Simulation summary

Crystal & System & Theory & Remark & Result \\
\hline
Si$_{2}$H$_{6}$(ads) → SiH$_{3}$SiH$_{2}$(ads) + H(ads) on MoSi$_{2}$(112) (tetragonal, Si termination, F precoverage 16.9 nm⁻²) & 1.24 nm² cell & RPBE//rev-vdW-DF2 & not checked against measurements; the surface itself rearranges; the layer rearranges into a higher form than its reference, and a lower one may exist; the layer has a lower arrangement that the search missed; may include a further rebuilding of the surface & ΔE$_{rxn}$ (species adsorbed separately) 1.22 eV \\
dissociation of adsorbed SiCl$_{3}$N(CH$_{3}$)$_{2}$ into adsorbed SiCl$_{2}$N(CH$_{3}$)$_{2}$ and Cl on Ni/Si-terminated NiSi(010) (b < a < c setting) & - & optB88-vdW//rev-vdW-DF2 & not checked against measurements & ΔE$_{rxn}$ (species adsorbed separately) -1.31 eV \\
SiClOCH$_{3}$* → CH$_{3}$O* + SiCl* on the Si-terminated ZrSi$_{2}$(021) surface (c < a < b) & - & optB88-vdW//rev-vdW-DF2 & not checked against measurements & ΔE$_{rxn}$ (species adsorbed separately) -0.67 eV \\
reaction Cu(hfac)* → Cu(CF3C(O)CC(CF3)O)* + H* on Al/Cu-terminated θ-CuAl2(101) & hfac: hexafluoroacetylacetonate & RPBE//rev-vdW-DF2 & this method puts whole depositions too far uphill & ΔE$_{rxn}$ (species adsorbed separately) 0.46 eV \\
La$_{2}$Si$_{2}$O$_{7}$ (amorphous) & reaction La-O + H2S → La-SH + H-O of one molecule with one La-O bond, at one 2.43 Å bond picked as typical, with the attacked La bonded to 6 O, and the leaving O to 1 Si and 2 La at angles of 116° and 136° to the bond & r²SCAN on r²SCAN+rVV10 geometries & the same calculation in r2SCAN+rVV10 missed its lab check on reaction energies; a learned potential made the glass; other bonds change too; the search is unsure in glasses with a metal; the attacked bond doesn't fully break & E(product) − E(empty glass) − E(free molecule) 1.70 eV \\
the reaction SiCl2N(CH3)2* → N(CH3)2* + SiCl2* on Si-terminated Mo5Si3(110) & - & r²SCAN+rVV10//rev-vdW-DF2 & not checked against measurements & ΔE$_{rxn}$ (species adsorbed separately) -0.49 eV \\
bond-breaking step that turns adsorbed CHNH$_{2}$ into adsorbed CHNH plus hydrogen adatom on Al/Ru-terminated RuAl(110) & - & RPBE//rev-vdW-DF2 & not checked against measurements & ΔE$_{rxn}$ (species adsorbed separately) -0.58 eV \\
α-cristobalite SiO2(101) with 4.9 single silanols per nm² & reaction O-Mn(C5H5)* + N2H4 → O-Mn(NHNH2)* + CpH (co-reactant's ligand exchange; following O-H* + MnCp2 → O-Mn(C5H5)* + CpH; the grafted Mn is bonded to one O and one OH of the surface), 1.63 nm² cell & r²SCAN+rVV10 & not checked against measurements; other bonds change too; the reference surface isn't in its lowest form & ΔE$_{rxn}$ from the separated reactants to the separated products 0.38 eV; ΔE$_{rxn}$ from the separated reactants to the adsorbed products, prior to desorption -0.59 eV; energy required to desorb the gaseous product 0.97 eV \\
hydroxylated α-Al2O3(0001), with 15.3 bridging OH per nm² & reaction O-H* + SiF4 → O-SiF3* + HF (first ligand exchange), 1.37 nm² cell & RPBE//r²SCAN+rVV10 & not checked against measurements & ΔE$_{rxn}$ (separated reactants → separated products) 0.57 eV; E(separated products) − E(separated reactants) at the best site found 0.37 eV; energy of the adsorbed products relative to the separated reactants, prior to desorption 0.18 eV; ΔE$_{des}$ (gaseous product) 0.39 eV \\
cleavage of Si$_{3}$H$_{8}$* into SiH$_{3}$SiHSiH$_{3}$* + H* on a NbSi$_{2}$(10$\bar{1}$2) slab terminated by Si and pre-covered by 7.8 CH$_{3}$ per nm² & 1.53 nm² cell & RPBE//rev-vdW-DF2 & not checked against measurements; the surface itself rearranges; it may split as it lands; the layer rearranges into a higher form than its reference, and a lower one may exist; an adsorbed state may be short-lived; may include a further rebuilding of the surface & ΔE$_{rxn}$ (species adsorbed separately) 1.50 eV \\
H-terminated Ge(100)-(2×1), one H per dimer atom & etch step (*Ge)2GeBr2 + Br(g) → (*Ge)GeBr3 + *Ge• (Br• breaking the Ge-Ge back bond; once the site has reacted with 1 HBr), 1.28 nm² cell & HSE06-D3(BJ)//r²SCAN+rVV10 & not checked against measurements; the path was followed in a higher electronic state; without the halogen atom's spin-orbit coupling & energy of reaction, separated reactants to product -1.26 eV \\
decomposition of surface-bound CH$_{3}$CHOH to surface-bound CH$_{3}$CHO and hydrogen adatom on Ni(111) & - & rev-vdW-DF2 & not checked against measurements & ΔE$_{rxn}$ (species adsorbed separately) -0.49 eV \\
elementary step CH$_{3}$N(CH$_{3}$)CH$_{2}$C(CH$_{3}$)O* → CH$_{3}$N(CH$_{3}$)CHC(CH$_{3}$)O* + H* on the Al/Cu-terminated η2-CuAl(001) surface, with cell axes ordered b < c < a & - & optB88-vdW//rev-vdW-DF2 & not checked against measurements & ΔE$_{rxn}$ (species adsorbed separately) 0.25 eV \\
clean MgO(100) surface & ligand transfer O* + NbCl5 → O-NbCl4* + Cl*, which hands Cl to a top Mg atom (originally bonded to 5 O), 1.41 nm² cell & HSE06-D3(BJ)//r²SCAN+rVV10 & not checked against measurements; the ligand ends on another atom & energy of reaction, separated reactants to product -1.96 eV \\
Si$_{0.5}$Ge$_{0.5}$(100)(2×1) with one Cl per dimer atom & etch step (*Ge)(*Si)(*SiCl)GeCl + Cl(g) → (*Ge)(*SiCl)GeCl2 + *Si• (Cl• breaking the Ge-Si back bond, from the Ge side), at a site where one Ge atom starts bonded to Cl at 2.16, Si at 2.41, Si at 2.47, Ge at 2.44 Å, 1.22 nm² cell & RPBE//r²SCAN+rVV10 & not checked against measurements; its electronic state is in doubt; one random arrangement of the alloy; other bonds change too; without the halogen atom's spin-orbit coupling & energy of reaction, separated reactants to product -0.60 eV \\
formation of Mo(acac)* and CH$_{3}$C(O)CHC(CH$_{2}$)O* from the adsorbed acetylacetonato complex Mo(CH$_{3}$C(O)CHC(CH$_{2}$)O)(acac) on Mo(111) & acac: acetylacetonate & RPBE//rev-vdW-DF2 & this method puts whole depositions too far uphill & ΔE$_{rxn}$ (species adsorbed separately) -0.28 eV \\
amorphous Si$_{3}$N$_{4}$ with surface concentrations [F] = 4.3 nm⁻² and [NH] = 4.3 nm⁻² & etch step (*N)2(*NH)SiF + COF2(g) → (*N)2SiF2 + *NH(COF) (COF2 breaking the Si-N back bond (to *NH)), at the Si that starts bonded to F at 1.59, N at 1.69, N at 1.80 and N at 1.84 Å, whose 1.69 Å bond breaks, 1.16 nm² cell & RPBE//r²SCAN+rVV10 & not checked against measurements; its edge-sharing tetrahedra may be unusually reactive; one patch of a glass that a learned potential made; one site of one small amorphous model; other bonds change too; the path runs on past a lower adduct; the surface is metastable, as it has a lower form & relative energy of the product (separated reactants = 0) 1.79 eV \\
clean Al-adatom-reconstructed AlN(0001)-2×2 & reaction PH3(g) → PH2* + H* (dissociative adsorption; PH2 goes to the Al rest atom and H to the Al adatom) at an adatom and the nearest rest atom (bare Al and bare Al), 1.00 nm² cell & HSE06-D3(BJ)//r²SCAN+rVV10 & not checked against measurements; one fragment hasn't reached its own site; other bonds change too & final-state energy referenced to the separated reactants -2.31 eV \\
Nb(110) whose terrace holds 0.8 Br atoms per nm² & etch step *NbBr2 + *Br → NbBr3(g) (the Nb is an adatom, and takes Br from the terrace), 1.23 nm² cell & r²SCAN+rVV10 & not checked against measurements & E$_{rxn}$ to the adsorbed product state 0.41 eV \\
cleavage of SiH$_{4}$* into SiH$_{3}$* + H* on a CoSi$_{2}$(111) slab terminated by Si and pre-covered by 1.8 PF$_{3}$ per nm² & 1.12 nm² cell & RPBE//rev-vdW-DF2 & not checked against measurements & ΔE$_{rxn}$ (species adsorbed separately) -0.68 eV \\
hydrogenated amorphous silicon carbonitride (SiCN:H) with 21% H (modelled as Si46N32C26H28) & reaction Si-C + H2 → Si-H + H-C of one molecule with one Si-C bond, at one 2.09 Å bond picked for a low transition state, with the attacked Si bonded to 2 N and 2 C, and the leaving C to 1 H and 3 Si at angles of 101°, 111° and 129° to the bond & r²SCAN on r²SCAN+rVV10 geometries & the same calculation in r2SCAN+rVV10 missed its lab check on reaction energies; the glass is a bond-switching model; this glass's gap and easiest reactions may be those of defects & E(product) − E(empty glass) − E(free molecule) -0.48 eV \\
amorphous Si2N2O with 1.7 NH2, 3.4 OH and 3.4 NH per nm² & etch step (*O)SiF3 + HF(g) + HF(g) → *OH + HF(g) + SiF4(g) (HF breaking the last Si-O back bond, with a second HF as the proton's relay; once the site has reacted with 2 HF; the site also has a dative bond to *NH2), at the Si that starts bonded to F at 1.64, F at 1.64, F at 1.67, N at 1.75 and O at 1.77 Å, whose 1.77 Å bond breaks, 1.18 nm² cell & HSE06-D3(BJ)//r²SCAN+rVV10 & not checked against measurements; one patch of a glass that a learned potential made; one site of one small amorphous model; the reference surface relaxed to a lower form; the surface is metastable, as it has a lower form & ΔE$_{r}$ for the most favorable site identified (isolated reactants → isolated products) -0.33 eV \\
otherwise clean InN(10$\bar{1}$0) surface & reaction CH3* → CH2* + H* (decomposition of an adsorbed fragment; the group's H moves to a surface N atom that is three or more bonds from its site, and its C atom bonds to a surface In atom that is two bonds from its site) at two bonded surface atoms (In-CH3 and N-H), 1.61 nm² cell & rev-vdW-DF2//r²SCAN+rVV10 & not checked against measurements & reaction energy, E(products) − E(reactants) 0.16 eV; ΔE$_{r}$ to the product at the lowest-energy site found -0.98 eV \\
In$_{2}$O$_{3}$ (amorphous) & reaction In-O + HCl → In-Cl + H-O of one molecule with one In-O bond, at one 2.33 Å bond picked for a low transition state, with the attacked In bonded to 6 O, and the leaving O to 4 In at angles of 105°, 120° and 134° to the bond & PBE0-D3(BJ) on r²SCAN+rVV10 geometries & the same calculation in r2SCAN+rVV10 missed its lab check on reaction energies; a learned potential made the glass; other bonds change too; the search is unsure in glasses with a metal; the molecule falls apart with no barrier; includes a lasting rearrangement of the glass & E(product) − E(empty glass) − E(free molecule) -0.32 eV \\
the reaction Ni(tmeda)Cl2* → Ni(tmeda)Cl* + Cl* on Al-terminated NiAl(100) & tmeda: tetramethylethylenediamine & rev-vdW-DF2 & this method puts whole depositions too far uphill & ΔE$_{rxn}$ (species adsorbed separately) -0.32 eV \\
the reaction N2O* → NO* + N* on Ru(0001) precovered with 2.0 CH2CHCHCH2 per nm² & 1.02 nm² cell & optB88-vdW//rev-vdW-DF2 & not checked against measurements & ΔE$_{rxn}$ (species adsorbed separately) -2.03 eV \\
dissociation step *Co(CH$_{2}$CCH$_{2}$)(CO) → *Co(CO) + *CH$_{2}$CCH$_{2}$ on the (0001) facet of Co & - & r²SCAN+rVV10//rev-vdW-DF2 & this method puts whole depositions too far uphill; a ligand is bound by another atom than usual; the program warned about an electronic state & ΔE$_{rxn}$ (species adsorbed separately) 0.65 eV \\
elementary step Al(CH$_{3}$)$_{2}$* + NiCl$_{2}$* → Al(CH$_{3}$)$_{2}$Cl* + NiCl* on Al-terminated Ni$_{2}$Al$_{3}$(10$\bar{1}$1) & - & r²SCAN+rVV10//rev-vdW-DF2 & this method puts whole depositions too far uphill & ΔE$_{rxn}$ (species adsorbed separately) -0.01 eV \\
MgAl$_{2}$O$_{4}$ (amorphous) & reaction Al-O + HF → Al-F + H-O of one molecule with one Al-O bond, at one 1.73 Å bond picked as typical, with the attacked Al bonded to 4 O, and the leaving O to 2 Al and 2 Mg at angles of 118°, 127° and 130° to the bond & rev-vdW-DF2 on r²SCAN+rVV10 geometries & the same calculation in r2SCAN+rVV10 missed its lab check on reaction energies; a learned potential made the glass; other bonds change too; the search is unsure in glasses with a metal; the molecule falls apart with no barrier; the attacked bond doesn't fully break & E(product) − E(empty glass) − E(free molecule) -0.35 eV \\
elementary step SiH$_{4}$* → SiH$_{3}$* + H* on the Si termination of NiSi$_{2}$(111) at 9.5 nm⁻² Cl precoverage & 1.15 nm² cell & optB88-vdW//rev-vdW-DF2 & not checked against measurements; the surface itself rearranges; the layer rearranges into a higher form than its reference, and a lower one may exist & ΔE$_{rxn}$ (species adsorbed separately) 0.53 eV \\
ligand-dissociation step Ir(acac)(CO)$_{2}$* → Ir(acac)(CO)* + CO* over Ir(100) & acac: acetylacetonate & rev-vdW-DF2 & this method puts whole depositions too far uphill & ΔE$_{rxn}$ (species adsorbed separately) -0.73 eV \\
La$_{2}$Hf$_{2}$O$_{7}$ (amorphous) & reaction La-O + HCl → La-Cl + H-O of one molecule with one La-O bond, at one 2.55 Å bond picked as typical, with the attacked La bonded to 8 O, and the leaving O to 2 Hf and 2 La at angles of 95°, 99° and 129° to the bond & PBE0-D3(BJ) on r²SCAN+rVV10 geometries & the same calculation in r2SCAN+rVV10 missed its lab check on reaction energies; a learned potential made the glass; other bonds change too; the search is unsure in glasses with a metal; the molecule falls apart with no barrier; the attacked bond doesn't fully break & E(product) − E(empty glass) − E(free molecule) -1.21 eV \\